Within transition-state theory on ωB97M-V//PBE0-D3(BJ), the gas-phase reaction SiMe3Cl + NH3 → SiMe2Cl(NH2) + CH4 (remark: not checked against measurements; the barrier from the reactants' complex may be much higher) is found to have a base-10 logarithm of the per-molecule reaction rate in s⁻¹ at 200 °C and p(co-reactant) = 100 Pa of -22.6, a base-10 logarithm of the per-molecule reaction rate in s⁻¹ at 300 °C and p(co-reactant) = 100 Pa of -18.2 and a base-10 logarithm of the per-molecule reaction rate in s⁻¹ at 400 °C and p(co-reactant) = 100 Pa of -15.1.
Within r2SCAN with HSE06 band edges, a Cr-for-Mg substitution in Al2MgO4 spinel (remark: this method missed its lab check on levels) is found to have a zero-phonon line (ZPL) for hole capture at q = 0 of 4.10 eV, a relaxation energy for hole capture in charge state 0 of 1.24 eV, a mean phonon energy E_ph for capture of a hole by the 0 charge state of 83 meV, a lower bound on the electron–phonon coupling strength (Huang–Rhys S) for hole capture at defect charge 0 of 15.0, a classical barrier height E_b for nonradiative h⁺ capture at q = 0 of 1.66 eV and a PL band width W(300 K) for hole capture by the 0 state of 0.78 eV.
A Ga atom (bonded to 4 O at 1.79 to 1.89 Å) in melt-quenched amorphous InGaZnO4 (quench rate 3 K/ps) (defect-free, quenched sample 3) was studied in LAK on r2SCAN geometries (remark: such values missed their lab check; a learned potential made the glass), where its ⁷¹Ga C_Q equals -21.0 MHz.
Within r2SCAN+rVV10, FE BaTiO3 (tetragonal, P4mm, (001) orientation) contacted on both sides by TiC(001) electrodes shorted together (16 cation planes thick, ending in TiO2 below and BaO above, rock-salt TiC strained to fit the film, abrupt single-domain model, at the bottom electrode) (remark: this method missed its lab check; the electrode is strained by up to 8.2%; sensitive to the k-mesh; carriers spilled into the film in r2SCAN+rVV10, so barriers and fields reflect a pinned band edge, not the interface; includes any change in the interface's bonding) is found to have a Φ_n(P away from electrode) − Φ_n(P toward electrode) of 0.84 eV, a switching-induced shift of the electron injection barrier, extrapolated to a thick film (P away from minus toward the electrode) of 0.92 eV and an effective screening length λ of 0.118 Å.
The reaction O-H* + O-InMe2* → (O)2InMe* + CH4 (later ligand exchange; following O-H* + InMe3 → O-InMe2* + CH4; the grafted In is bonded to one O and one OH of the surface) on hydroxylated rutile SnO2(110) with terminal OH at 4.7 nm⁻² and bridging OH at 4.7 nm⁻² (1.29 nm² cell) was studied in r2SCAN+rVV10 (remark: sensitive to the slab's thickness), where its ΔZPE‡ equals -0.16 eV and its change in zero-point energy on reaction to the separated products equals -0.09 eV.
a single H trapped at an O vacancy in amorphous Sn–Zn–O with an Sn:Zn cation ratio of 1:2 (charge -1, with H bonded to Zn at 1.64 Å, Zn at 1.69 Å, and 2.37 Å from the nearest O) was studied in r²SCAN (remark: a learned potential made the glass; this method's wavenumbers just missed their lab check), where its ω_max of H (harmonic) equals 1502 cm⁻¹ and its net Bader charge of H equals -0.44 e.
Interstitial Al in GeAsSe (Pnna) was studied in DD-RSH-CAM (remark: this charge state isn't settled), where its r_min(Al–Se), charge state q = +3 equals 2.42 Å, its r_min(Al–Se), charge state q = +1 equals 2.48 Å, its r_min(Al–Se), charge state q = -1 equals 2.42 Å and its r_min(Al–Se), charge state q = -3 equals 2.42 Å.
The reaction MoCp2H2 → MoH(C5H5)2* + H* (MoCp2H2 = bis(cyclopentadienyl)dihydridomolybdenum) on Cu2O(100) with 5.6 bridging OH per 100 Å² (model for the native oxide on copper) (1.43 nm² cell, gas at 10 Pa) was studied in transition-state theory on HSE06-D3(BJ)//r2SCAN+rVV10 (remark: r2SCAN+rVV10 missed its lab check on sticking probabilities; a lower path may exist; the product can fall back, so it assumes a further step that takes 1 s), where its log10 of the net rate per site in s⁻¹ at 150 °C, for this reaction in the absence of competing ones equals -13.1, its log10 of the net rate per site in s⁻¹ at 250 °C, for this reaction in the absence of competing ones equals -10.6, its log10 of the net rate per site in s⁻¹ at 350 °C, for this reaction in the absence of competing ones equals -9.1 and its log10 of the net rate per site in s⁻¹ at 450 °C, for this reaction in the absence of competing ones equals -9.0.
Within r2SCAN+rVV10, the reaction [S]* + Si2Cl6 → Cl* + [S]Si(SiCl3)Cl2* at a full inhibitor layer of butanethiol (bound by BuSH → C4H9* + S* + ½ H2; 2.7 per nm²) on bare (110) face of tungsten (1.48 nm² cell) (remark: not checked against measurements; the separated products may be too high) is found to have a ΔE, separated reactants → separated products of 3.71 eV.
2-atom Pt cluster on clean W2N(001) in the tetragonal β-Mo2N structure type (lowest form found, unreacted with the surface) was studied in PBEsol (remark: the same calculation in r2SCAN+rVV10 missed its lab check; rests on an intact structure that is metastable against reacting with the surface; the surface is metastable, as it has a lower form), where its energy per atom to break the cluster up completely into isolated adatoms on the surface equals -0.66 eV, its energy to remove one atom from the cluster as an isolated adatom equals -1.33 eV and its energy per metal atom referenced to the bulk phase of the metal equals 0.24 eV.
Within r2SCAN+rVV10, La replacing a host Hf atom at the head-to-tail 90° domain wall lying in the (011) plane of orthorhombic HfO2 (Pca2_1, No. 29) (a twin that exchanges b and c, by the operation (a,c,b), charge -1, defect at (0, 0, 0) of the non-polar parent's cell, one defect per 74 Å² of wall) (remark: not checked against measurements; the periodic cell distorts the wall's potential step; the wall slides freely from some places; the wall is held partway through a step, so it depends on the defects' spacing; uncorrected for its images' field, which can attract the wall) is found to have a domain-wall binding energy of the defect (positive = bound) of 0.174 eV.
RuO4 adsorbed on a full inhibitor layer of ethanethiol (bound by EtSH → C2H5S* + ½ H2; 6.1 per nm²), less one molecule per cell, on bare (111) face of copper (1.48 nm² cell) was studied in transition-state theory on optB88-vdW//r2SCAN+rVV10 (remark: not checked against measurements; the inhibitors move aside, over an unknown barrier; with estimated vibrations), where its k_B T² d ln k_des/dT for molecular desorption at 250 °C equals 2.47 eV, its log10 of the molecular desorption rate constant in s⁻¹ at 150 °C equals -12.4, its log10 of the molecular desorption rate constant in s⁻¹ at 250 °C equals -6.7 and its log10 of the molecular desorption rate constant in s⁻¹ at 350 °C equals -2.9.
Zr(NMe2)4 adsorbed on bare bixbyite Y2O3(111) (coverage 0.52 per nm², intact) was studied in r2SCAN+rVV10, where its net atoms-in-molecules (Bader) charge on the adsorbate equals -0.17 e and its E_vac(after adsorption) − E_vac(before adsorption) equals -0.25 eV.
gaseous SiFBrI2⁺ (doublet, cation of: bromofluorodiiodosilane) was studied in ωB97X-D3(BJ), where its Si partial atomic charge (Hirshfeld) equals 0.38 e, its F partial atomic charge (Hirshfeld) equals -0.14 e, its Br partial atomic charge (Hirshfeld) equals 0.10 e, its Hirshfeld charge on each I atom equals 0.33 e, its Si Hirshfeld spin population equals 0.01 and its F Hirshfeld spin population equals 0.00.
Within PBEsol, Sc-doped layered hexagonal AlN (8.33% of cation sites, layers held flat) (stress-free, one quasi-random Al44Sc4N48 cell) is found to have a lattice parameter a of 3.336 Å and a lattice constant c of 4.170 Å.
gaseous Pt(CO)2(PF3) (name: dicarbonyl(trifluorophosphine)platinum) was studied in ωB97M-V//ωB97X-D3(BJ), where its F 2p weight in the hole orbital created by vertical ionization equals 5 %, its proportion of the orbital vacated on vertical ionisation lying outside the occupied shells of the free atoms equals 5 % and its RMS radius of the orbital vacated by vertical ionization equals 1.9 Å.
Within ωB97M-V//ωB97X-D3(BJ), the gas-phase dissociation CH3CF=CH2 → CH2=CF + CH3 (parent molecule: 2-fluoropropene) (remark: not checked against measurements) is found to have a BDE at 0 K of 4.59 eV.
Within HSE06 (partly with r2SCAN force constants) + T-matrix and Boltzmann transport, N on C's site in 4H-SiC (P63mc) (4H polytype, hexagonal (h) C site, charge +1, no free-carrier scattering, 1e20 defects/cm³, averaged over directions) (remark: the same calculation in r2SCAN missed its lab check on dopants that give free carriers; the defect's scattering is probably a little low) is found to have a phonon thermal conductivity at 200 K of 961 W/(m K), a phonon thermal conductivity at 400 K of 290 W/(m K) and a phonon thermal conductivity at 600 K of 169 W/(m K).
Within rev-vdW-DF2, adsorbed CH3Cl on the Si termination of C49-TiSi2(021) (indexed with a < c < b) (remark: this method missed its lab check) is found to have an E_ad (negative = bound) of -0.28 eV and a formation energy w.r.t. CH4(g) + HCl(g) + H2(g) of 0.56 eV.
an isolated pair of neutral Mo and Re atoms (lowest electronic state found, relative to the separate atoms) was studied in scalar-relativistic LDA (remark: not checked against measurements; lacks spin-orbit coupling, which matters here), where its potential energy of interaction with the atoms 1.1 Å apart equals 127.0 eV, its potential energy of interaction with the atoms 1.2 Å apart equals 73.27 eV, its potential energy of interaction with the atoms 1.3 Å apart equals 40.39 eV, its potential energy of interaction with the atoms 1.4 Å apart equals 20.27 eV, its potential energy of interaction with the atoms 1.5 Å apart equals 8.154 eV and its potential energy of interaction with the atoms 1.6 Å apart equals 1.074 eV.
Within r²SCAN, W_Ga+H near the a-SiO2/a-InGaZnO4 interface (model 2) (2.5 Å into the amorphous InGaZnO4 from interface 1) (remark: one site in one model; one charge is only metastable; the glass itself may hold the carrier; the passivant doesn't stay bonded at the defect; includes a wider rearrangement of the stack; its depth differs with its charge; the same calculation in HSE06 missed its lab check) is found to have a (+1/0) charge transition level above the a-InGaZnO4 VBM of 2.44 eV.
Within a collision-limit estimate on r2SCAN-D4//PBE0-D3(BJ) with Lindemann falloff, the gas-phase reaction CHCCHCCCHCHO → CHCCHCCCH + HCO (remark: not checked against measurements) is found to have a log k upper limit (base 10, k in s⁻¹) at 300 °C and 100 Pa N2 of -9.4.
the removal of one oxygen atom from an isolated Ru(O)H2 molecule to leave RuH2 was studied in PBE0-D3(BJ)//ωB97X-D3(BJ) (remark: not checked against measurements), where its BDE at 0 K equals 4.94 eV.
A Zn atom (with a share of the trapped electrons; neighbours O at 1.97, 2.01 and 2.03 Å; nearest metal In at 2.56 Å; 4.76 Å from the defect) at interstitial H (charge -1; as a hydroxyl; nearest metals In at 2.2 Å, Zn at 2.4 Å, Zn at 2.5 Å, In at 2.5 Å and In at 2.9 Å) in amorphous indium gallium zinc oxide with an atomic ratio of In:Ga:Zn = 5:1:6 was studied in r2SCAN ΔSCF (remark: not checked against measurements; a learned potential made the glass; metals trap two of the electrons, and in HSE06 such forms are almost never as stable as charge +1; includes a lasting rearrangement of the glass; without the cell's charged background, about 0.2 eV higher per unit of positive charge), where its E_B(Zn 2p) − ⟨E_B(Zn 2p, defect-free film)⟩ equals 0.10 eV.